- O₆PbSn₂Sr [I4̄2m, tetragonal]: MACE-MPA-0 (machine-learned potential) (remark: doubtful: the cell and its end members may not have kept one structure) energy of mixing from SrSnO3 and PbSnO3 in the I4/mcm structure -5.090 meV/atom